DFT results

Calculations on HfPaN2 (P4/mmm) with DFT (r2SCAN) yield an elastic shear modulus of 132 GPa and an E-modulus of 338 GPa.